Computed values

1. wolframite-type ZnWO4, fluorine-on-oxygen substitution (FO), site 4g at 0.28 0.39 0.06, in the growth that favours it most: r2SCAN with HSE06 band edges (remark: further charges may be stable) formation energy (charge 0, Fermi level at VBM) 0.66 eV